Computed values

- rock-salt SnS [Fm-3m], holes: r²SCAN + SOC (remark: The undoped crystal's own electrons and holes change the coefficient by 10 μV/K or more up to 10¹⁹ per cm³ at 300 K, up to 10²⁰ at 600 K and up to 10²⁰ at 900 K, and the second set's often at heavier doping and lower temperature too. Those values, of which some even have their sign reversed, hang on the gap, and on giving electrons and holes the same relaxation time. r2SCAN usually makes a gap too narrow. HSE06 gives these bands a gap of 0.15 eV) Seebeck coefficient at 900 K (doping 1e+18 per cm³) -15 μV/K, Seebeck coefficient at 900 K (doping 1e+19 per cm³) 4 μV/K, Seebeck coefficient at 900 K (doping 1e+20 per cm³) 125 μV/K, Seebeck coefficient at 900 K (doping 1e+21 per cm³) 95 μV/K
- Th<sub>3</sub>N<sub>4</sub> [R-3m], hole carriers: r²SCAN + SOC Seebeck coefficient at 900 K (doping 1e+18 per cm³) 724 μV/K, Seebeck coefficient at 900 K (doping 1e+19 per cm³) 526 μV/K, Seebeck coefficient at 900 K (doping 1e+20 per cm³) 328 μV/K, Seebeck coefficient at 900 K (doping 1e+21 per cm³) 133 μV/K
- Bi<sub>2</sub>S<sub>3</sub> [R-3c], hole carriers: HSE06 + SOC Seebeck coefficient at 900 K (doping 1e+18 per cm³) 417 μV/K, Seebeck coefficient at 900 K (doping 1e+19 per cm³) 346 μV/K, Seebeck coefficient at 900 K (doping 1e+20 per cm³) 161 μV/K, Seebeck coefficient at 900 K (doping 1e+21 per cm³) 54 μV/K
- RbLiS [P4/nmm], hole carriers: r²SCAN + SOC Seebeck coefficient at 900 K (doping 1e+18 per cm³) 820 μV/K, Seebeck coefficient at 900 K (doping 1e+19 per cm³) 622 μV/K, Seebeck coefficient at 900 K (doping 1e+20 per cm³) 425 μV/K, Seebeck coefficient at 900 K (doping 1e+21 per cm³) 237 μV/K
- SbAsTe<sub>3</sub> [C2/m], conduction electrons: HSE06 + SOC Seebeck coefficient at 900 K (doping 1e+18 per cm³) -99 μV/K, Seebeck coefficient at 900 K (doping 1e+19 per cm³) -207 μV/K, Seebeck coefficient at 900 K (doping 1e+20 per cm³) -217 μV/K, Seebeck coefficient at 900 K (doping 1e+21 per cm³) -73 μV/K
- SnS<sub>2</sub> [R-3m], conduction electrons: HSE06 + SOC Seebeck coefficient at 900 K (doping 1e+18 per cm³) -670 μV/K, Seebeck coefficient at 900 K (doping 1e+19 per cm³) -472 μV/K, Seebeck coefficient at 900 K (doping 1e+20 per cm³) -275 μV/K, Seebeck coefficient at 900 K (doping 1e+21 per cm³) -100 μV/K
- MoSeS [P-3m1], hole carriers: HSE06 + SOC Seebeck coefficient at 900 K (doping 1e+18 per cm³) 599 μV/K, Seebeck coefficient at 900 K (doping 1e+19 per cm³) 415 μV/K, Seebeck coefficient at 900 K (doping 1e+20 per cm³) 220 μV/K, Seebeck coefficient at 900 K (doping 1e+21 per cm³) 66 μV/K
- Sr7Hf(BO3)6 [R-3], electrons: HSE06 + SOC Seebeck coefficient at 900 K (doping 1e+18 per cm³) -575 μV/K, Seebeck coefficient at 900 K (doping 1e+19 per cm³) -378 μV/K, Seebeck coefficient at 900 K (doping 1e+20 per cm³) -190 μV/K, Seebeck coefficient at 900 K (doping 1e+21 per cm³) -51 μV/K
- Y2Cl3 [C2/m], holes: HSE06 + SOC (remark: The holes are so heavy that they may hop rather than move in bands, which the calculation assumes) Seebeck coefficient at 900 K (doping 1e+18 per cm³) 102 μV/K, Seebeck coefficient at 900 K (doping 1e+19 per cm³) 579 μV/K, Seebeck coefficient at 900 K (doping 1e+20 per cm³) 398 μV/K, Seebeck coefficient at 900 K (doping 1e+21 per cm³) 194 μV/K
- AlSb, conduction electrons: r²SCAN + SOC Seebeck coefficient at 900 K (doping 1e+18 per cm³) -686 μV/K, Seebeck coefficient at 900 K (doping 1e+19 per cm³) -490 μV/K, Seebeck coefficient at 900 K (doping 1e+20 per cm³) -298 μV/K, Seebeck coefficient at 900 K (doping 1e+21 per cm³) -143 μV/K
- Ag<sub>2</sub>SO<sub>3</sub> [P2<sub>1</sub>/c], conduction electrons: HSE06 + SOC Seebeck coefficient at 900 K (doping 1e+18 per cm³) -759 μV/K, Seebeck coefficient at 900 K (doping 1e+19 per cm³) -560 μV/K, Seebeck coefficient at 900 K (doping 1e+20 per cm³) -362 μV/K, Seebeck coefficient at 900 K (doping 1e+21 per cm³) -162 μV/K
- CaSn<sub>2</sub>O<sub>4</sub> [Imma], hole carriers: r²SCAN + SOC Seebeck coefficient at 900 K (doping 1e+18 per cm³) 703 μV/K, Seebeck coefficient at 900 K (doping 1e+19 per cm³) 505 μV/K, Seebeck coefficient at 900 K (doping 1e+20 per cm³) 310 μV/K, Seebeck coefficient at 900 K (doping 1e+21 per cm³) 132 μV/K
- CuSi<sub>2</sub>P<sub>3</sub> [Imm2], hole carriers: HSE06 + SOC Seebeck coefficient at 900 K (doping 1e+18 per cm³) -41 μV/K, Seebeck coefficient at 900 K (doping 1e+19 per cm³) 30 μV/K, Seebeck coefficient at 900 K (doping 1e+20 per cm³) 201 μV/K, Seebeck coefficient at 900 K (doping 1e+21 per cm³) 60 μV/K
- Be4Si2O7(OH)2 [Cmc21], holes: HSE06 + SOC Seebeck coefficient at 900 K (doping 1e+18 per cm³) 833 μV/K, Seebeck coefficient at 900 K (doping 1e+19 per cm³) 635 μV/K, Seebeck coefficient at 900 K (doping 1e+20 per cm³) 437 μV/K, Seebeck coefficient at 900 K (doping 1e+21 per cm³) 240 μV/K
- CuBSeS [I2<sub>1</sub>2<sub>1</sub>2<sub>1</sub>], hole carriers: HSE06 + SOC Seebeck coefficient at 900 K (doping 1e+18 per cm³) 734 μV/K, Seebeck coefficient at 900 K (doping 1e+19 per cm³) 537 μV/K, Seebeck coefficient at 900 K (doping 1e+20 per cm³) 345 μV/K, Seebeck coefficient at 900 K (doping 1e+21 per cm³) 176 μV/K
- Sr<sub>2</sub>SnTe<sub>2</sub>S<sub>2</sub> [P2<sub>1</sub>/m], hole carriers: r²SCAN + SOC (remark: The undoped crystal's own electrons and holes change the coefficient by 10 μV/K or more up to 10¹⁸ per cm³ at 600 K and up to 10¹⁹ at 900 K, and the second set's often at heavier doping and lower temperature too. Those values, of which some even have their sign reversed, hang on the gap, and on giving electrons and holes the same relaxation time. r2SCAN usually makes a gap too narrow. HSE06 gives these bands a gap of 0.87 eV) Seebeck coefficient at 900 K (doping 1e+18 per cm³) -116 μV/K, Seebeck coefficient at 900 K (doping 1e+19 per cm³) 272 μV/K, Seebeck coefficient at 900 K (doping 1e+20 per cm³) 194 μV/K, Seebeck coefficient at 900 K (doping 1e+21 per cm³) 60 μV/K
- AgCu<sub>2</sub>TaS<sub>4</sub> [P-42m], conduction electrons: r²SCAN + SOC Seebeck coefficient at 900 K (doping 1e+18 per cm³) -734 μV/K, Seebeck coefficient at 900 K (doping 1e+19 per cm³) -536 μV/K, Seebeck coefficient at 900 K (doping 1e+20 per cm³) -340 μV/K, Seebeck coefficient at 900 K (doping 1e+21 per cm³) -157 μV/K
- LiNiH3 [Pm-3m], holes: r²SCAN + SOC (remark: The undoped crystal's own electrons and holes change the coefficient by 10 μV/K or more up to 10²¹ per cm³ at 300 K, up to 10²¹ at 600 K and up to 10²¹ at 900 K, and the second set's often at heavier doping and lower temperature too. Those values, of which some even have their sign reversed, hang on the overlap, and on giving electrons and holes the same relaxation time. r2SCAN can close a real gap. HSE06 gives these bands no gap) Seebeck coefficient at 900 K (doping 1e+18 per cm³) -5 μV/K, Seebeck coefficient at 900 K (doping 1e+19 per cm³) -5 μV/K, Seebeck coefficient at 900 K (doping 1e+20 per cm³) -5 μV/K, Seebeck coefficient at 900 K (doping 1e+21 per cm³) -6 μV/K
- YCuMgTe<sub>3</sub> [P2<sub>1</sub>/m], conduction electrons: HSE06 + SOC Seebeck coefficient at 900 K (doping 1e+18 per cm³) -503 μV/K, Seebeck coefficient at 900 K (doping 1e+19 per cm³) -358 μV/K, Seebeck coefficient at 900 K (doping 1e+20 per cm³) -181 μV/K, Seebeck coefficient at 900 K (doping 1e+21 per cm³) -75 μV/K
- LiBiO<sub>2</sub> [Ibam], hole carriers: r²SCAN + SOC Seebeck coefficient at 900 K (doping 1e+18 per cm³) 728 μV/K, Seebeck coefficient at 900 K (doping 1e+19 per cm³) 530 μV/K, Seebeck coefficient at 900 K (doping 1e+20 per cm³) 332 μV/K, Seebeck coefficient at 900 K (doping 1e+21 per cm³) 142 μV/K
- WO3 [Pm-3m], holes: HSE06 + SOC Seebeck coefficient at 900 K (doping 1e+18 per cm³) 848 μV/K, Seebeck coefficient at 900 K (doping 1e+19 per cm³) 658 μV/K, Seebeck coefficient at 900 K (doping 1e+20 per cm³) 460 μV/K, Seebeck coefficient at 900 K (doping 1e+21 per cm³) 262 μV/K
- Ca<sub>2</sub>MgAl<sub>2</sub>Si<sub>3</sub>O<sub>12</sub> [P1], conduction electrons: HSE06 + SOC Seebeck coefficient at 900 K (doping 1e+18 per cm³) -531 μV/K, Seebeck coefficient at 900 K (doping 1e+19 per cm³) -335 μV/K, Seebeck coefficient at 900 K (doping 1e+20 per cm³) -153 μV/K
- orthorhombic SiAs2 [Pbam], holes: HSE06 + SOC Seebeck coefficient at 900 K (doping 1e+18 per cm³) 623 μV/K, Seebeck coefficient at 900 K (doping 1e+19 per cm³) 426 μV/K, Seebeck coefficient at 900 K (doping 1e+20 per cm³) 240 μV/K, Seebeck coefficient at 900 K (doping 1e+21 per cm³) 87 μV/K
- rock-salt NaI, hole carriers: r²SCAN + SOC Seebeck coefficient at 900 K (doping 1e+18 per cm³) 767 μV/K, Seebeck coefficient at 900 K (doping 1e+19 per cm³) 569 μV/K, Seebeck coefficient at 900 K (doping 1e+20 per cm³) 372 μV/K, Seebeck coefficient at 900 K (doping 1e+21 per cm³) 188 μV/K
- GeAs4Se8 [F-43m], holes: HSE06 + SOC Seebeck coefficient at 900 K (doping 1e+18 per cm³) 141 μV/K, Seebeck coefficient at 900 K (doping 1e+19 per cm³) 506 μV/K, Seebeck coefficient at 900 K (doping 1e+20 per cm³) 325 μV/K, Seebeck coefficient at 900 K (doping 1e+21 per cm³) 140 μV/K
- BaNb<sub>2</sub>O<sub>6</sub> [Pmma], conduction electrons: r²SCAN + SOC Seebeck coefficient at 900 K (doping 1e+18 per cm³) -673 μV/K, Seebeck coefficient at 900 K (doping 1e+19 per cm³) -475 μV/K, Seebeck coefficient at 900 K (doping 1e+20 per cm³) -278 μV/K, Seebeck coefficient at 900 K (doping 1e+21 per cm³) -102 μV/K
- Mg2CdSeS2 [Cmc21], holes: HSE06 + SOC Seebeck coefficient at 900 K (doping 1e+18 per cm³) 783 μV/K, Seebeck coefficient at 900 K (doping 1e+19 per cm³) 584 μV/K, Seebeck coefficient at 900 K (doping 1e+20 per cm³) 388 μV/K, Seebeck coefficient at 900 K (doping 1e+21 per cm³) 202 μV/K
- RbCdAuS<sub>2</sub> [Pcca], hole carriers: HSE06 + SOC Seebeck coefficient at 900 K (doping 1e+18 per cm³) 660 μV/K, Seebeck coefficient at 900 K (doping 1e+19 per cm³) 462 μV/K, Seebeck coefficient at 900 K (doping 1e+20 per cm³) 271 μV/K, Seebeck coefficient at 900 K (doping 1e+21 per cm³) 120 μV/K
- Ba<sub>3</sub>SrMo<sub>4</sub>O<sub>16</sub> [P1], conduction electrons: r²SCAN + SOC Seebeck coefficient at 900 K (doping 1e+18 per cm³) -799 μV/K, Seebeck coefficient at 900 K (doping 1e+19 per cm³) -601 μV/K, Seebeck coefficient at 900 K (doping 1e+20 per cm³) -403 μV/K, Seebeck coefficient at 900 K (doping 1e+21 per cm³) -211 μV/K
- tetragonal BaC2 [I4/mmm], electrons: r²SCAN + SOC Seebeck coefficient at 900 K (doping 1e+18 per cm³) -626 μV/K, Seebeck coefficient at 900 K (doping 1e+19 per cm³) -429 μV/K, Seebeck coefficient at 900 K (doping 1e+20 per cm³) -236 μV/K, Seebeck coefficient at 900 K (doping 1e+21 per cm³) -82 μV/K
- MgZn<sub>3</sub>S<sub>4</sub> [I-42m], hole carriers: HSE06 + SOC Seebeck coefficient at 900 K (doping 1e+18 per cm³) 758 μV/K, Seebeck coefficient at 900 K (doping 1e+19 per cm³) 560 μV/K, Seebeck coefficient at 900 K (doping 1e+20 per cm³) 363 μV/K, Seebeck coefficient at 900 K (doping 1e+21 per cm³) 178 μV/K
- KBa4Sb3O [I4/mcm], electrons: HSE06 + SOC Seebeck coefficient at 900 K (doping 1e+18 per cm³) -752 μV/K, Seebeck coefficient at 900 K (doping 1e+19 per cm³) -555 μV/K, Seebeck coefficient at 900 K (doping 1e+20 per cm³) -355 μV/K, Seebeck coefficient at 900 K (doping 1e+21 per cm³) -148 μV/K